[r2SCAN+rVV10] Zn2Sb2S5 (space group Pba2, no. 32): density = 4.09 g/cm³, energy above competing phases = 93 meV/atom, cohesive energy = 3.22 eV/atom
[r2SCAN+rVV10] NbCo2CdP3 (space group Pmm2, no. 25): density = 6.42 g/cm³, energy above competing phases = 290 meV/atom, cohesive energy = 4.44 eV/atom, states at Fermi level = 0.51 per eV per atom
[DFT-r2SCAN] MgTa2O5 (space group P2/c): density = 8.61 g/cm³, energy above competing phases = 16 meV/atom, cohesive energy = 6.94 eV/atom
[HSEsol] LiBa2Sr2AlMo2O12 (space group I41/amd, no. 141): density = 6.02 g/cm³, energy above competing phases = 6 meV/atom
[DFT-r2SCAN] La2HfO4 (space group Pbam, no. 55): density = 8.24 g/cm³, energy above competing phases = 120 meV/atom, cohesive energy = 7.02 eV/atom, states at Fermi level = 0.03 per eV per atom
[r2SCAN+rVV10] Si3BP5 (space group P21, no. 4): density = 2.67 g/cm³, energy above competing phases = 100 meV/atom, cohesive energy = 4.42 eV/atom
[r2SCAN+rVV10] MoSe (space group I4/mmm, no. 139): density = 7.15 g/cm³, energy above competing phases = 368 meV/atom, cohesive energy = 4.55 eV/atom, states at Fermi level = 0.38 per eV per atom
[DFT-r2SCAN] Cr2GeC MAX phase (space group P63/mmc, no. 194), non-spin-polarized: density = 7.13 g/cm³, cohesive energy = 4.55 eV/atom, states at Fermi level = 0.846 per eV per atom [lab value: Cr2GeC (211 MAX phase, P63/mmc): density 6.9 g/cm³]
[r2SCAN+rVV10] Ag2TeO2 (space group P21/c): density = 7.85 g/cm³, energy above competing phases = 52 meV/atom, cohesive energy = 3.53 eV/atom, states at Fermi level = 0.13 per eV per atom
[DFT-r2SCAN] Pu5AgHg2 (space group Cmmm, no. 65): density = 13.57 g/cm³, energy above competing phases = -6 meV/atom, cohesive energy = 2.72 eV/atom, states at Fermi level = 1.46 per eV per atom
[r2SCAN+U] LaMnHfO5 (space group Pna21): density = 7.11 g/cm³, energy above competing phases = 59 meV/atom
[DFT-PBEsol] BiPt3O4 (space group Pm-3n): density = 13.87 g/cm³, energy above competing phases = 297 meV/atom, states at Fermi level = 0.47 per eV per atom